DFT results

optB88-vdW predicts that a neutral Fe vacancy defect (VFe) (next to 4 Co and 10 Fe) in Fe9Co2Pt intermetallic (P4/mmm) (24-atom cell, from the pure elements) (remark: doubtful: it includes the strain energy of another functional's geometry) has a defect formation enthalpy ΔHf of 2.32 eV.
DFT (r2SCAN) gives a neutral S vacancy defect (VS) (site 3 of 6) in MgCdZn4S6 (magnesium cadmium zinc sulfide) (P3m1) (36-atom cell, from the pure elements) a defect formation enthalpy ΔHf of 4.19 eV.
DFT (PBEsol) gives a neutral Sn vacancy (site 1 of 3) in Sr2CaZn3Sn4 (P-4m2) (30-atom cell, from the pure elements) a defect formation enthalpy ΔHf of 0.97 eV.
hybrid DFT (HSE06) predicts that a neutral Rb vacancy defect (VRb) in Rb2CdCl2Br2 (I4/mmm) (35-atom cell, from the pure elements) (remark: doubtful: it includes the strain energy of another functional's geometry) has a defect formation enthalpy ΔHf of 5.51 eV.
r²SCAN+D3(BJ) gives a neutral As-on-Al antisite defect (AsAl) (site 1 of 4) in ordered Ga0.125Al0.875As (Amm2) (64-atom cell, from the pure elements) (remark: doubtful: it includes the strain energy of another functional's geometry) a defect formation enthalpy ΔHf of 2.70 eV.
DFT (PBEsol) gives a neutral native Ti interstitial (Ti_i) in Ti5Al2N3 (titanium aluminum nitride) (R-3m) (40-atom cell, from the pure elements) a defect formation enthalpy ΔHf of 4.47 eV.
DFT (r2SCAN) gives a neutral As-on-P antisite defect (AsP) in ordered AlP0.5As0.5 (R-3m) (32-atom cell, from the pure elements) a defect formation enthalpy ΔHf of 0.27 eV.
DFT (LDA) predicts that a neutral Ir-on-Ge antisite defect (IrGe) (site 1 of 2) in SrLaIr4Ge4 (strontium lanthanum iridium germanide) (P4/mmm) (30-atom cell, from the pure elements) (remark: doubtful: it includes the strain energy of another functional's geometry) has a defect formation enthalpy ΔHf of 1.25 eV.